- a-HfO2 (6.7 OH/nm²), band of the O-H stretch of OH bonded to two Hf (2 modes per cell) at the reacting site before the step O-H* + MoO2Cl2 → O-MoO2Cl* + HCl, 1.2 nm² cell: r2SCAN+rVV10 (remark: one small patch, and a learned potential made the glass) average length of the stretching bonds 0.961 Å, Cartesian spring constant between the bonded atoms along the internuclear axis 49.6 eV/Å²
- β-Si3N4(0001) with 6.0 NH2 and 6.0 NH per nm², reaction N-H* + Cu(dmap)2 → N-Cu(dmap)* + Hdmap (first ligand exchange; dmap = 1-dimethylamino-2-propoxo), 1.50 nm² cell: transition-state theory on HSE06-D3(BJ)//r2SCAN+rVV10 (remark: r2SCAN+rVV10 missed its lab check on barriers; the products lie above the transition state) lg(k/s⁻¹), adsorbed state → TS, at 100 °C 2.0, lg(k/s⁻¹), adsorbed state → TS, at 200 °C 4.3, lg(k/s⁻¹), adsorbed state → TS, at 300 °C 5.7, lg(k/s⁻¹), adsorbed state → TS, at 400 °C 6.8
- amorphous Ga-Zn-O with Ga:Zn = 5:1, O atom (neighbours Ga at 1.85 Å (which has 4 O), Ga at 1.86 Å (4 O), Ga at 2.04 Å (5 O)), defect-free, quenched sample 7, 1 eV broadening, energy scale calibrated to ZnO's measured peak: LAK with a full core hole on r2SCAN geometries (remark: not checked against measurements; a learned potential made the glass) σ_peak (O K-edge absorption, 1st of 3 peaks) 1.21 Mb, O K-edge XAS intensity at the top of peak 2 of 3 (as a cross section) 0.88 Mb, O K-edge XAS peak height (absolute cross section, 3rd of 3 peaks) 0.46 Mb
- a-InGaZnO (In:Ga:Zn = 2:1:3), O atom (bonded to 2 In and 2 Zn; to 3 In and 1 Zn without the defect; 3.51 Å from the defect) at interstitial H (charge -1; as a hydroxyl; nearest metals Zn at 2.5 Å, Zn at 2.6 Å, In at 2.8 Å, Ga at 3.0 Å and In at 3.2 Å): r²SCAN (remark: not checked against measurements; a learned potential made the glass; it may ionize in a larger cell; metals trap two of the electrons, and in HSE06 such forms are almost never as stable as charge +1; includes a lasting rearrangement of the glass; without the cell's charged background, about 0.2 eV higher per unit of positive charge; with the core hole its sign may differ) ΔEB(O 1s, initial state) with respect to the pristine-film O average -0.56 eV, initial-state oxygen 1s core-electron binding energy minus that of the same atom without the defect -0.20 eV
- TiAl3 [I4/mmm], bromine trapped by the aluminum vacancy, the lowest of the inequivalent Al sites, Br next to 4 Ti and 8 Al: PBEsol on rescaled r2SCAN geometries (remark: not checked against measurements) vacancy trapping energy of interstitial bromine neglecting zero-point energy (positive when trapping is favorable) 5.36 eV, Br–vacancy binding energy (relative to interstitial Br, positive for attraction, with r2SCAN ZPE correction) 5.35 eV
- amorphous In-Zn-O with In:Zn = 1:1, In atom (bonded to 5 O; 2.67 Å from the defect) at an O vacancy (charge +2; the missing O was bonded to 2 In and 2 Zn; nearest metals In at 2.4 Å, In at 2.7 Å, Zn at 2.7 Å, Zn at 2.7 Å and Zn at 2.7 Å): LAK on r2SCAN geometries (remark: such values missed their lab check, which had only other elements; a learned potential made the glass) quadrupole coupling constant C_Q of ¹¹⁵In -212 MHz
- fluorite CaF2, diffusion of Ca-site Ga via Ca vacancies, path: the lowest for long-range travel, charge -1: PBEsol (remark: a rival form or path lies close; not checked against measurements) volume of migration, defined as +∂Em/∂p 8.9 Å³, lowest slope of migration energy vs. tensile biaxial strain in the (001) plane among hop orientations -120 meV/%, rate of change of the diffusion barrier with equibiaxial tensile strain in the (001) plane, highest value over orientations 26 meV/%, min. dE_m/dε over orientations (uniaxial stress ∥ [110], tensile ε > 0) -89 meV/%, upper limit over orientations of the slope of hopping barrier versus tensile strain, uniaxial loading along [110] 102 meV/%
- Sb_2O≡Ga• centre near the interface of Al2O3 on Ga-terminated GaSb(001), 0.2 Å into the GaSb from interface 1, the upper cation-terminated (001) face of GaSb against Al2O3, total charge 0, reaction: Ga• + HF → Ga-F + H: HISS (remark: one path at one site in one model; the released atom ends up bonded, not free; an end point may not be fully relaxed; the climb out of an intermediate well exceeds this barrier; more than one step, with one saddle converged; the products have a lower arrangement; not checked against measurements) back-reaction barrier, Eb,rev 1.08 eV